{"formula": "BaAgBi3", "sg": "I4mm", "xc": "DFT-r2SCAN", "volume [Å³/atom]": 33.7}